Simulation summary

Task: estimate the r2SCAN on HSE06 geometries result for Tc on Ge's site in rutile GeO2 (P42/mnm) (charge 0, spin 3/2, about D2h symmetry, nucleus: Ge with 6 O at 1.86 to 1.92 Å, 2.92 Å from the atom with the most spin, mean of 2 alike) (remark: the isotropic part lacks core polarization).
Answer: isotropic ⁷³Ge hyperfine constant -11.6 MHz and b(⁷³Ge) (hyperfine tensor with A∥ = a + 2b) -0.25 MHz

Q: What does DD-PBE0 on HSE06 geometries give for the vacancy-fluorine pair (Va(Ge)–Fᵢ) in Ge (at the measured lattice, charge -1, spin 1, about Cs symmetry, nucleus: Ge with 3 Ge at 2.47 to 2.53 Å, 3.36 Å from the atom with the most spin) (remark: the ground state is unsure; probably depends on the cell's size; the isotropic part lacks core polarization)?
A: The isotropic ⁷³Ge hyperfine constant is -114 MHz and the b(⁷³Ge) (hyperfine tensor with A∥ = a + 2b) is -2.43 MHz.